{"compound": "Cu2Si2O5", "space_group": "P2_1/c, No. 14", "method": "r2SCAN+U+rVV10", "calculated least direct gap [eV]": 2.52}
{"compound": "SnAl5Cd6Cu6S18", "space_group": "Pm, No. 6", "system": "no spin", "method": "r2SCANh", "density [g/cm³]": 4.17}
{"compound": "LaInSb", "space_group": "C2/m", "system": "no spin", "method": "r2SCAN+rVV10", "volume [Å³/atom]": 31.9}
{"compound": "Ag2CaO4", "space_group": "I4_1/a, No. 88", "system": "neutral vacant O site, O-rich", "method": "DFT (r2SCAN)", "defect formation energy [eV]": 1.63}
{"compound": "Pt2Eu2O7", "space_group": "Fd-3m, No. 227", "system": "ion: O, by: vacancy, directions: 1", "method": "r2SCAN (on a learned potential's structures, which DFT didn't relax again where its forces were small, with any size correction from that potential's own relaxations)", "migration barrier for O by vacancies along the easiest path [eV]": 2.00}
{"compound": "Sc4Au3AgO8", "space_group": "P2/m, No. 10", "method": "DFT (r2SCAN)", "binding energy of a hydrogen-like donor [meV]": 76.0, "orbital radius of a hydrogen-like donor [Å]": 6.9, "static permittivity that screens a point charge": 13.2}
{"compound": "TlCoO2(OH)2", "space_group": "Cm", "method": "r2SCAN+rVV10", "density [g/cm³]": 6.98, "energy above competing phases [meV/atom]": 94, "cohesive energy [eV/atom]": 3.95}
{"compound": "Au2Mo3Si4", "space_group": "I4/mmm, No. 139", "method": "DFT (r2SCAN)", "bulk modulus [GPa]": 201}
{"compound": "BiPbAgO2Te", "space_group": "P4/nmm, No. 129", "method": "r2SCAN+rVV10", "volume [Å³/atom]": 20.4}
{"compound": "Sn3V", "space_group": "P4_2/mnm, No. 136", "method": "DFT (r2SCAN)", "volume [Å³/atom]": 23.6}
{"compound": "Sc12Bi11SbO36", "space_group": "P1, No. 1", "method": "G0W0 with spin-orbit coupling", "calculated band gap [eV]": 3.91}
{"compound": "Ti2Ir2PtZn", "space_group": "Cmmm", "system": "(511) surface", "method": "DFT (r2SCAN)", "surface energy [J/m2]": 1.84}
{"compound": "Os3Sn4O14", "space_group": "Cmmm, No. 65", "method": "DFT (r2SCAN)", "bulk modulus [GPa]": 234}
{"compound": "BaSrCaTeO6", "space_group": "R3", "method": "hybrid DFT (HSE06)", "net moment [μB/atom]": 0.00}
{"compound": "rutile VO2", "space_group": "P4_2/mnm, No. 136", "method": "DFT (r2SCAN)", "density [g/cm³]": 4.72, "energy above competing phases [meV/atom]": 14, "cohesive energy [eV/atom]": 6.08, "states at Fermi level [per eV per atom]": 0.43, "experiment": "density 4.67 g/cm³ (rutile); VO2 (P21/c): cohesive energy 5.96 eV per atom (heats of formation)"}
{"compound": "NiCuZnAl", "space_group": "F-43m", "method": "DFT (r2SCAN)", "density [g/cm³]": 7.35, "energy above competing phases [meV/atom]": 67, "cohesive energy [eV/atom]": 3.73, "states at Fermi level [per eV per atom]": 0.32}